Calculated properties

We ran r²SCAN+rVV10 on the reaction O-H* + SnCl4 → O-SnCl3* + HCl on a-SiO2 in the dried state (surface concentration of free OH: 1.4/nm²) with Si sites that are strained and exposed (1.45 nm² cell) (remark: one patch of a glass that a learned potential made; the slab has a lower form) and found that its dTS(H–Cl) of the bond formed in the reaction is 1.45 Å, its dTS(Sn–O) of the bond formed in the reaction is 2.03 Å, its dTS(O–H) of the bond cleaved in the reaction is 1.34 Å and its lower limit on the imaginary-mode wavenumber at the TS is 371 1/cm.